First-principles data

DFT (r2SCAN) gives the potassium gallium hydride KGaH4 (Pnma, orthorhombic) an E_hull of 0.0 meV per atom, a cohesive energy per atom of 2.43 eV atom⁻¹ and a theoretical density of 2.11 g/cc.